First-principles data

An O atom (neighbours Ga at 1.81 Å (which has 4 O), Ga at 1.84 Å (4 O), Zn at 1.92 Å (4 O)) in amorphous InGaZnO₄ cooled from the melt at 3 K/ps (defect-free, melt-quenched sample 4) was studied in r2SCAN ΔSCF (remark: not checked against measurements; a learned potential made the glass), where its core-level O 1s binding-energy shift (relative to its element's mean in the defect-free film) equals 0.13 eV.